Computed values

* amorphous SiO2 with 4.1 Si-CH3 per nm², etch step (*O)2Si(CH3)2 + HCl(g) → (*O)SiCl(CH3)2 + *OH (HCl breaking the Si-O back bond), at the Si that starts bonded to O at 1.64, O at 1.65, C at 1.84 and C at 1.85 Å, whose 1.65 Å bond breaks, 1.45 nm² cell: r²SCAN+rVV10 (remark: one patch of a glass that a learned potential made; one site of one small amorphous model; charges from the smooth valence density) Bader effective charge of the reacting O atom at the reaction's saddle point -1.53 e, Bader effective charge of the reacting Si atom at the reaction's saddle point 2.88 e, Bader effective charge of the reacting Cl atom at the reaction's saddle point -0.74 e, Bader effective charge of the reacting H atom at the reaction's saddle point 0.68 e